Simulation summary

We ran r2SCAN+U on Ce8Pt2ZrO20 [P1] and found that its shear modulus is 67 GPa and its Young's modulus is 179 GPa.
We ran r2SCAN+rVV10 on RbNaLi6Si8O20 [P2/m] and found that its shear modulus is 22 GPa and its Young's modulus is 59 GPa.
When vanadium dioxychloride (VO2Cl) [P4/n] is calculated with r2SCAN+rVV10, the shear modulus is 17 GPa and the Young's modulus is 44 GPa.
When Ru3Y5 [P63/mcm] is calculated with r2SCAN meta-GGA, the shear modulus is 37 GPa and the Young's modulus is 96 GPa.
We ran r2SCAN meta-GGA on B7BeLa2 [Pmc21] and found that its shear modulus is 129 GPa and its Young's modulus is 297 GPa.
We ran r2SCAN+D4 on Hf3SSb [P4/nmm] and found that its shear modulus is 58 GPa and its Young's modulus is 144 GPa.
When hP16-tungsten triboride is calculated with r2SCAN meta-GGA, the shear modulus is 254 GPa and the Young's modulus is 594 GPa.
When Ag8O27Ru8 [P-4m2] is calculated with r2SCAN+U, the shear modulus is 81 GPa and the Young's modulus is 205 GPa.
When B6InNi20Sn2 [Fm-3m] is calculated with r2SCAN meta-GGA, the shear modulus is 85 GPa and the Young's modulus is 228 GPa.
We ran r2SCAN meta-GGA on CsLiMg3(BF4)8 [P-3] and found that its shear modulus is 7 GPa and its Young's modulus is 14 GPa.
We ran r2SCAN meta-GGA on Rb3TaO4 [Pnma] and found that its shear modulus is 7 GPa and its Young's modulus is 21 GPa.
We ran r2SCAN+rVV10 on BiInO6W [Pca21] and found that its shear modulus is 56 GPa and its Young's modulus is 144 GPa.
When Al5As3Se3 [Pmc21] is calculated with r2SCAN+rVV10, the shear modulus is 30 GPa and the Young's modulus is 76 GPa.
We ran r2SCAN+rVV10 on Na3In2P3 [Cmc21] and found that its shear modulus is 21 GPa and its Young's modulus is 55 GPa.
When GeMn2O6 [Cmmm] is calculated with r2SCAN meta-GGA, the shear modulus is 133 GPa and the Young's modulus is 340 GPa.
We ran r2SCAN meta-GGA on CdCs4Hg8PbS16Tl2 [F222] and found that its shear modulus is 9 GPa and its Young's modulus is 22 GPa.